First-principles data

orthorhombic In₂Al₂V₂Hf (No. 44)
functional: HSE06
longitudinal sound velocity v_l (polycrystalline): 5.294 km/s
aggregate shear-wave velocity V_S: 2.937 km/s
Θ_D (elastic): 376.8 K

orthorhombic Pb₃Pt₄Ti₄Si (No. 25)
functional: HSE06
calculated E_gap: 1.09 eV